DFT results

The (110) surface of Hf5NbFe4 in P4/mmm (6.6 Å film) was studied in DFT (r2SCAN), where its surface energy σ equals 2.11 J/m2.
Within HSE06@PBE, a HgZn2Te3(11-20) slab in P3m1 (film thickness 6.6 Å) is found to have an ionization potential (IP) of 5.61 eV.
In3LaY2Ga3 in Amm2 was studied in DFT (r2SCAN), where its density of states within about 0.4 eV of the Fermi energy equals 0.535 states/eV per atom and its InYGa–InLaGa mixing energy (P-62m endmembers as reference) equals 5.402 meV/atom.
Within hybrid DFT (HSE06), a neutral Ba vacancy (V_{Ba}) (10-fold site) in Ba2As in Pnma (cell size N_atoms = 24) is found to have a density of states within about 0.4 eV of the Fermi energy of 0.651 states/eV per atom.
Within hybrid DFT (HSE06), a NaSnF2Br(010) slab in P2_1/m (film thickness 8.1 Å) is found to have an ionization potential (IP) of 6.18 eV.
A neutral Ag vacancy (V_{Ag}) (11-fold site) in Ag5ZnIn in P4/mmm (28-atom supercell, elemental reference states) was studied in r²SCAN+SOC (remark: doubtful: it includes the strain energy of another functional's geometry), where its defect formation energy equals 0.59 eV.
Within DFT (r2SCAN), a neutral Ga vacancy (V_{Ga}) in Ca5GaGe2 in I4/mcm (cell size N_atoms = 32) is found to have an average displacement of first-nearest-neighbor atoms away from the defect site of 0.127 Å and a maximum host-atom displacement Δr_max of 0.143 Å.
Within DFT (r2SCAN), a MgPd6Ag5(010) slab in Cmmm (film thickness 6.0 Å) is found to have a surface energy σ of 1.31 J/m2.
Within DFT (r2SCAN), a CaMgSc2Zn4(10-10) slab in R-3m (film thickness 6.8 Å) is found to have a nearest-neighbor distance averaged over all atoms of 2.786 Å, a z_max − z_min of the slab's atomic positions of 5.953 Å and a shortest interatomic distance of 2.597 Å.
tantalum(IV) selenide (TaSe2) in P-6m2 was studied in rev-vdW-DF2, where its density of states within about 0.4 eV of the Fermi energy equals 0.662 states/eV per atom.
Nb3WSe8 in Cm was studied in OFR2 (remark: doubtful: it includes the strain energy of another functional's geometry), where its E_form equals -0.86 eV atom⁻¹.
The (110) surface of NbV4W5 in P4/mmm (4.4 Å film) was studied in SevenNet-0 (machine-learned potential), where its surface energy σ equals 3.36 J/m2.
A neutral Ga vacancy (V_{Ga}) (site 2 of 5) in Y3TiGa12 in P4/mmm (32-atom supercell, elemental reference states) was studied in SevenNet-l3i5 (machine-learned potential), where its defect formation energy equals 0.48 eV.
a ScBiO3(100) slab in Pnma (film thickness 11.7 Å) was studied in hybrid DFT (HSE06), where its surface energy σ equals 0.85 J/m2.
A Si-for-Tl substitution (Si_{Tl}) in Cu2TlInS4 in I-4 (substitution level 1/4) was studied in MS-B86bl (remark: doubtful: it includes the strain energy of another functional's geometry), where its substitution energy E_sub equals -0.12 eV.
Y3Sc2InN6 in P4mm was studied in DFT-LDA, where its calculated HOMO-LUMO gap equals 0.133 eV.
Within PET-OMat-S+D3(BJ) (machine-learned potential), a neutral Li vacancy (site 2 of 3) in Li7NbO6 in R3 (28-atom cell, from the pure elements) is found to have a defect formation energy of 3.87 eV.
LaAuZn2Ge in I4mm was studied in PET-OMat-S (machine-learned potential), where its compression modulus equals 80 GPa.
A Bi-for-Se substitution (Bi_{Se}) in BaAg2SiSe2Te2 in C2 (substitution level 1/8) was studied in SCAN+rVV10 (remark: doubtful: it includes the strain energy of another functional's geometry), where its substitution energy E_sub equals 2.12 eV.
Ca2Mg3Y in P4/mmm was studied in OFR2 (remark: doubtful: it includes the strain energy of another functional's geometry), where its E_form equals -0.08 eV atom⁻¹.
CaCoF4 in I4_1/a was studied in hybrid DFT (HSE06), where its cell parameter a equals 5.300 Å, its c equals 11.03 Å, its density ρ equals 3.753 g/cm^3, its nearest-neighbor distance averaged over all atoms equals 2.020 Å and its shortest interatomic distance equals 1.956 Å.
Within WC, a Ta3Au2(001) slab in I4/mmm (film thickness 15.2 Å) is found to have a density of states within about 0.2 eV of the Fermi energy of 0.744 states/eV per atom.
A two-dimensional crystal of HfVSe3Te in Cm (1 monolayer) was studied in rVV10, where its E_form equals -0.70 eV atom⁻¹.
cinnabar-type mercury monoxide was studied in HISS, where its calculated maximum gap around the Fermi energy equals 3.113 eV and its calculated HOMO-LUMO gap equals 3.113 eV. Measurements on HgO (Pnma) find a band gap of 2.21 eV (300 K).
A Se-for-Te substitution (Se_{Te}) in Pt2Bi3Te in P-3 (substitution level 1/6) was studied in DFT (r2SCAN), where its cell parameter a equals 8.095 Å, its c equals 5.674 Å, its ⟨dNN⟩ (dopant site, 3-fold coordination) equals 2.522 Å and its per-atom volume change ΔV/V0 equals -0.788 %.
A Sc-for-Y substitution (Sc_{Y}) (next to 1 Ni and 6 Pt) in Y3Pt2Ni in P2_1/m (substitution level 1/12) was studied in r²SCAN+SOC (remark: doubtful: it includes the strain energy of another functional's geometry), where its substitution energy E_sub equals 0.17 eV.
Ba2In3GaO8 in R-3m was studied in DFT (PBEsol), where its atomic volume equals 15.2 Å3/atom.
FePtCu2 in I-4m2 was studied in DFT (PBEsol), where its density of states within about 0.4 eV of the Fermi energy equals 0.707 states/eV per atom, its DOS spin polarization near EF equals -56.74 % and its maximum local spin moment equals 2.948 μ_B.
The (010) surface of Cr2O3 in Immm (7.7 Å film) was studied in hybrid DFT (HSE06) (remark: not the ground state), where its E_vac − E_CBM equals 2.93 eV. In experiments on Cr2O3 (R-3c), the electron affinity is 3.93 eV.
Within MS-B86bl, the (100) surface of VBiO3 in Pnma (11.2 Å film) is found to have an E_vac − E_CBM of 3.39 eV.
Mg3TiCo2Rh2 in P-4m2 was studied in MACE-MPA-0 (machine-learned potential), where its atomic volume equals 14.4 Å3/atom.
C7NH3S in P1 was studied in r²SCAN+D3(BJ), where its E_form equals 0.01 eV atom⁻¹.